First-principles data

[DFT-PBEsol] monoclinic Sr₂Zr₃O₈ (C2/m), under 4 GPa pressure: hole eff. mass (directional harmonic avg.) = 2.075 m0
[DFT (LDA)] tetragonal Zr₈Mo (I4/mmm): electronic density of states near the Fermi level (within about 0.2 eV) = 1.508 states/eV per atom
[DFT (r2SCAN)] BaSrTl4Se4 (P2/m), on the lattice of BaSrTl4S4: average electron effective mass = 0.41 m0
[DFT (r2SCAN)] Nb₂CSb MAX phase: bulk modulus = 178 GPa